{"formula": "beta-trisilicon tetranitride", "case": "Sb_N center, charge +1, spin 1/2, on the N site with 3 Si at a mean 1.74 Å, about Cs symmetry, nucleus: N with 3 Si at 1.72 to 1.76 Å, 2.87 Å from the atom with the most spin, mean of 2 alike", "xc": "PBEsol on HSE06 geometries", "remark": "this charge is never the stable one", "isotropic ¹⁴N hyperfine coupling a [MHz]": 11.1, "axial ¹⁴N hyperfine coupling b (A∥ = a + 2b) [MHz]": 2.79, "quadrupole coupling eQVzz/h of ¹⁴N [MHz]": -2.26, "net spin on the atom (in its Voronoi cell) [electrons]": 0.056}